DFT-PBEsol run on rutile TiO2, (110) film clamped to the lattice of WO2, space group Imma, the ideal rutile cell's axes a ≤ b (remark: the same calculation in r2SCAN+rVV10 missed its lab check; r2SCAN+rVV10 missed a lab check of how strain shifts anatase's soft mode; undoped rutile TiO2 comes out much too soft) finished: a-axis soft-mode frequency = 174 cm^-1, soft-mode frequency along the b axis = 174 cm^-1, soft TO mode frequency for E ∥ c = 104 cm^-1, proportion of the ionic dielectric response along a arising from the soft phonon = 0.64, Δε_soft/ε_ion along b = 0.64, soft-mode fraction of the ionic dielectric constant along c = 0.10
DFT (LDA) run on perovskite CaTiO3:Sc,F (1 Sc_Ti + 1 F_O per 8 f.u.), minimum-energy configuration among those sampled, fully optimized, P1 symmetry, a ≤ b ≤ c in pseudocubic notation (remark: the same calculation in r2SCAN+rVV10 missed its lab check; functionals disagree on how polar it is; the cell is polar, so this may be a frozen ferroelectric's response) finished: a-axis soft-mode frequency = 110 cm^-1, soft-mode frequency along the b axis = 69 cm^-1, soft TO mode frequency for E ∥ c = 69 cm^-1, proportion of the ionic dielectric response along a arising from the soft phonon = 0.16, Δε_soft/ε_ion along b = 0.39, soft-mode fraction of the ionic dielectric constant along c = 0.46